DFT results

CuUN2 (R-3m) by r2SCAN => density 8.87 g/cm³, energy above competing phases 135 meV/atom, cohesive energy 5.77 eV/atom